r2SCAN+rVV10 gives one O2 molecule on free-standing graphene with a six-atom hole (one ring) whose 6 rim atoms each carry one H (in its physisorption well) an O–O bond length of the molecule of 1.226 Å, a displacement of the most displaced sheet atom of 0.14 Å and a net spin magnetic moment μ_s of 2 μB.